Simulation summary

crystal; space group; system; method; theoretical smallest direct gap [eV]
BiIn2Pt4Ti4Sb; I-4, tetragonal; +3% strain applied along the [110] axis; r²SCAN+D3(BJ)-ATM; 0.823
ZnAuAgSiSe4; I-4, tetragonal; -; r²SCAN-L; 0.306